initially bare monoclinic ZrO2(-111), after replacing 5.3 O per nm² by 2 F each, reaction O(surface) + 2 HF(g) → 2 F(surface) + H2O(g), 1.33 nm² cell by r2SCAN+rVV10 (remark: not checked against measurements) → mean energy change of the reaction on going from zero to this coverage -2.06 eV, mean differential reaction energy over the coverage step from 3.0 per nm² to this coverage -1.66 eV
N-covered Mo(110) at a coverage of 4.8 N atoms/nm², starting from the clean surface, reaction N(g) → N(surface), simulation cell with a 0.84 nm² cross-section parallel to the surface by RPBE//r2SCAN+rVV10 (remark: r2SCAN+rVV10 missed its lab check) → mean energy change of the reaction on going from zero to this coverage -6.48 eV
hydroxylated anatase TiO$_{2}$(001) surface bearing 4.7 terminal OH/nm², after 3.1 OH/nm² were substituted by Cl, reaction OH(surface) + 1/2 Cl2(g) → Cl(surface) + 1/2 O2(g) + 1/2 H2(g), simulation cell with a 1.28 nm² cross-section parallel to the surface by r2SCAN+rVV10 (remark: not checked against measurements) → mean energy change of the reaction on going from zero to this coverage 1.48 eV
hydroxylated monoclinic-phase HfO$_{2}$($\bar{1}$11) with 2.3 terminal OH/nm² and 2.3 bridging OH/nm², after adsorbing 0.8 HCl/nm², reaction HCl(g) → HCl(surface, split or whole), simulation cell with a 1.31 nm² cross-section parallel to the surface by r2SCAN+rVV10 (remark: not checked against measurements) → mean energy change of the reaction on going from zero to this coverage -1.93 eV
H-covered Pd(111) at a coverage of 15.3 H atoms/nm², starting from the clean surface, reaction 1/2 H2(g) → H(surface), simulation cell with a 0.79 nm² cross-section parallel to the surface by RPBE//r2SCAN+rVV10 (remark: r2SCAN+rVV10 missed its lab check; its electronic state is in doubt; r2SCAN+rVV10's magnetism here may be an artefact) → mean energy change of the reaction on going from zero to this coverage -0.30 eV, mean differential reaction energy over the coverage step from 11.5 per nm² to this coverage -0.23 eV
reorganized amorphous Si$_{3}$N$_{4}$ surface with NH$_{2}$ and NH terminations after HCl adsorption to a coverage of 3.4 nm⁻², reaction HCl(g) → HCl(surface, split or whole), simulation cell with a 1.16 nm² cross-section parallel to the surface by rev-vdW-DF2//r2SCAN+rVV10 (remark: not checked against measurements; a rebuilt layer, which a real surface needn't reach; its edge-sharing tetrahedra may be unusually reactive; one patch of a glass that a learned potential made) → mean energy change of the reaction on going from zero to this coverage -1.61 eV, mean differential reaction energy over the coverage step from 1.7 per nm² to this coverage -1.48 eV
initially bare cubic TaN(100), after replacing 7.8 N per nm² by O, reaction N(surface) + 1/2 O2(g) → O(surface) + 1/2 N2(g), simulation cell with a 0.77 nm² cross-section parallel to the surface by RPBE//r2SCAN+rVV10 (remark: not checked against measurements; a rebuilt layer, which a real surface needn't reach; the starting surface has a lower form) → mean energy change of the reaction on going from zero to this coverage -2.87 eV
initially bare Al(110), after adsorbing 13.3 N per nm², reaction 1/2 N2(g) → N(surface), 0.90 nm² cell by rev-vdW-DF2//r2SCAN+rVV10 (remark: r2SCAN+rVV10 missed its lab check; a rebuilt layer, which a real surface needn't reach) → mean energy change of the reaction on going from zero to this coverage -2.20 eV, mean differential reaction energy over the coverage step from 8.9 per nm² to this coverage -2.72 eV
I-covered Cu(110) at a coverage of 5.6 I atoms/nm², starting from the clean surface, reaction HI(g) → I(surface) + 1/2 H2(g), simulation cell with a 0.72 nm² cross-section parallel to the surface by rev-vdW-DF2//r2SCAN+rVV10 (remark: r2SCAN+rVV10 missed its lab check) → mean energy change of the reaction on going from zero to this coverage -1.91 eV
H-passivated Si(111) slab, one H per top Si atom, with 6.9 H per square nanometre adsorbed on it, reaction H(g) → H(surface), simulation cell with a 1.15 nm² cross-section parallel to the surface by RPBE//r2SCAN+rVV10 (remark: r2SCAN+rVV10 missed its lab check on metals; a rebuilt layer, which a real surface needn't reach) → mean energy change of the reaction on going from zero to this coverage -2.07 eV
initially bare NiSi(010), in the setting Pnma, whose b is the shortest axis, after adsorbing 10.6 Cl per nm², reaction Cl(g) → Cl(surface), 1.13 nm² cell by RPBE//r2SCAN+rVV10 (remark: not checked against measurements; a rebuilt layer, which a real surface needn't reach; the starting surface has a lower form) → mean energy change of the reaction on going from zero to this coverage -2.70 eV
initially bare Au(100), after adsorbing 11.9 Br per nm², reaction HBr(g) → Br(surface) + 1/2 H2(g), 1.34 nm² cell by RPBE//r2SCAN+rVV10 (remark: r2SCAN+rVV10 missed its lab check; a rebuilt layer, which a real surface needn't reach) → mean energy change of the reaction on going from zero to this coverage 0.10 eV
Si0.5Ge0.5(100)-(2×1), with one H on each dimer atom, after adsorbing 6.5 O per nm², reaction O(g) → O(surface), 1.23 nm² cell by r2SCAN+rVV10 (remark: this method missed its lab check on metals; a rebuilt layer, which a real surface needn't reach; one random arrangement of the alloy) → mean energy change of the reaction on going from zero to this coverage -6.68 eV
germanium (100) surface, initially bare with p(2×2) buckled dimers, after adsorption of 6.3 × 10¹⁴ HBr molecules/cm², reaction HBr(g) → HBr(surface, split or whole), simulation cell with a 1.28 nm² cross-section parallel to the surface by RPBE//r2SCAN+rVV10 (remark: r2SCAN+rVV10 missed its lab check on metals; a rebuilt layer, which a real surface needn't reach) → mean energy change of the reaction on going from zero to this coverage -0.75 eV, mean differential reaction energy over the coverage step from 4.7 per nm² to this coverage -0.08 eV
La$_{2}$O$_{3}$ (0001) facet (hexagonal phase, hydroxylated with OH, rearranged) with F in place of OH at an areal density of 0.8 nm⁻², reaction OH(surface) + HF(g) → F(surface) + H2O(g), simulation cell with a 1.20 nm² cross-section parallel to the surface by rev-vdW-DF2//r2SCAN+rVV10 (remark: not checked against measurements) → mean energy change of the reaction on going from zero to this coverage -0.89 eV
N-covered RuAl(110) at a coverage of 8.0 N atoms/nm², starting from the clean surface, reaction NH3(g) → N(surface) + 3/2 H2(g), simulation cell with a 1.00 nm² cross-section parallel to the surface by r2SCAN+rVV10 (remark: this method missed its lab check; r2SCAN+rVV10's magnetism here may be an artefact; this coverage is unstable against its neighbours, or a lower structure was missed) → mean energy change of the reaction on going from zero to this coverage 0.50 eV
Cl-covered W(110) at a coverage of 1.2 Cl atoms/nm², starting from the clean surface, reaction HCl(g) → Cl(surface) + 1/2 H2(g), simulation cell with a 0.85 nm² cross-section parallel to the surface by RPBE//r2SCAN+rVV10 (remark: r2SCAN+rVV10 missed its lab check) → mean energy change of the reaction on going from zero to this coverage -1.44 eV
Cl-covered Ag(100) at a coverage of 18.1 Cl atoms/nm², starting from the clean surface, reaction 1/2 Cl2(g) → Cl(surface), simulation cell with a 1.33 nm² cross-section parallel to the surface by r2SCAN+rVV10 (remark: this method missed its lab check; a rebuilt layer, which a real surface needn't reach) → mean energy change of the reaction on going from zero to this coverage -1.51 eV, mean differential reaction energy over the coverage step from 12.0 per nm² to this coverage -1.22 eV
initially bare a-InGaZnO$_{4}$ after replacement of 1.7 O/nm² with Br (2 Br per O replaced), reaction O(surface) + Br2(g) → 2 Br(surface) + 1/2 O2(g), simulation cell with a 1.16 nm² cross-section parallel to the surface by HSE06//r2SCAN+rVV10 (remark: not checked against measurements; one patch of a glass that a learned potential made) → mean energy change of the reaction on going from zero to this coverage -1.39 eV
O-covered Pt(111) at a coverage of 3.7 O atoms/nm², starting from the clean surface, reaction O(g) → O(surface), simulation cell with a 0.80 nm² cross-section parallel to the surface by r2SCAN+rVV10 (remark: this method missed its lab check; r2SCAN+rVV10's magnetism here may be an artefact) → mean energy change of the reaction on going from zero to this coverage -4.18 eV
structurally rearranged OH-functionalized amorphous Ta$_{2}$O$_{5}$ that has adsorbed 0.8 HF molecules per square nanometer, reaction HF(g) → HF(surface, split or whole), simulation cell with a 1.27 nm² cross-section parallel to the surface by r2SCAN+rVV10 (remark: not checked against measurements; one patch of a glass that a learned potential made) → mean energy change of the reaction on going from zero to this coverage -1.37 eV
initially bare GaAs(110), after adsorbing 8.9 Cl per nm², reaction Cl(g) → Cl(surface), 1.35 nm² cell by r2SCAN+rVV10 (remark: this method missed its lab check on metals; a rebuilt layer, which a real surface needn't reach) → mean energy change of the reaction on going from zero to this coverage -3.10 eV
α-quartz SiO$_{2}$(0001) with 9.7 nm⁻² geminal silanols, after Cl substitution of 6.3 nm⁻² OH, reaction OH(surface) + HCl(g) → Cl(surface) + H2O(g), simulation cell with a 1.44 nm² cross-section parallel to the surface by RPBE//r2SCAN+rVV10 (remark: not checked against measurements) → mean energy change of the reaction on going from zero to this coverage 0.42 eV, mean differential reaction energy over the coverage step from 3.5 per nm² to this coverage 0.34 eV
F-covered InP(110) at a coverage of 5.4 F atoms/nm², starting from the clean surface, reaction HF(g) → F(surface) + 1/2 H2(g), simulation cell with a 1.47 nm² cross-section parallel to the surface by HSE06//r2SCAN+rVV10 (remark: r2SCAN+rVV10 missed its lab check on metals; a rebuilt layer, which a real surface needn't reach) → mean energy change of the reaction on going from zero to this coverage -0.46 eV